{"formula": "LiIrGa2", "sg": "Fm-3m", "xc": "PBEsol", "D(E) averaged from about 0.2 eV below to about 0.2 eV above EF [states/eV per atom]": 0.385, "⟨vF⟩ [10⁵ m/s]": 8.162, "shear modulus (VRH average) [GPa]": 43.59, "modulus of elasticity (Hill average) [GPa]": 118.5, "elastic stiffness coefficient c11 [GPa]": 158.5, "elastic stiffness coefficient c12 [GPa]": 130.7}
{"formula": "ScBr2I", "sg": "Cmcm", "xc": "r2SCAN", "θD^el [K]": 136.6}
{"formula": "In4NPAs2", "sg": "P3m1", "xc": "SevenNet-0 (machine-learned potential)", "atomic volume [Å³ per atom]": 25.0}
{"formula": "Nb2TiB4", "sg": "Immm", "xc": "PBEsol", "D(E) averaged from about 0.2 eV below to about 0.2 eV above EF [states/eV per atom]": 0.191, "shear modulus (VRH average) [GPa]": 228.3, "modulus of elasticity (Hill average) [GPa]": 536.1, "VRH Poisson's ratio": 0.174, "polycrystalline longitudinal elastic wave velocity vl [km s⁻¹]": 9.396, "vt (polycrystal) [km s⁻¹]": 5.903}